Computed values

According to GGA-PBE, ordered YAl2.5In0.5 (I4/mmm) has a longitudinal speed of sound in a polycrystal of 5.758 km/s, a transverse speed of sound in a polycrystal of 3.569 km/s and an elastic Debye temperature of 429.6 K.

According to CHGNet 0.3.0 (machine-learned potential), gallium(III) antimonide (GaSb) has a longitudinal speed of sound in a polycrystal of 2.855 km/s, a transverse speed of sound in a polycrystal of 1.003 km/s and an elastic Debye temperature of 109.2 K. Experiment gives GaSb (F-43m) a longitudinal speed of sound of 4.26 km/s (298 K), a transverse speed of sound of 2.52 km/s and a Debye temperature of 265 K (bulk value).

According to GGA-PBEsol, CdMg2O6Zn3 (P31m) has a longitudinal speed of sound in a polycrystal of 5.929 km/s, a transverse speed of sound in a polycrystal of 2.720 km/s and an elastic Debye temperature of 394.0 K.

According to PET-OMat-S (machine-learned potential), aluminium antimonide (AlSb) has a longitudinal speed of sound in a polycrystal of 4.611 km/s, a transverse speed of sound in a polycrystal of 2.628 km/s and an elastic Debye temperature of 279.1 K. Experiment gives AlSb (F-43m) a longitudinal speed of sound of 4.85 km/s (298 K), a transverse speed of sound of 2.84 km/s and a Debye temperature of 292 K (zincblende, 300 K).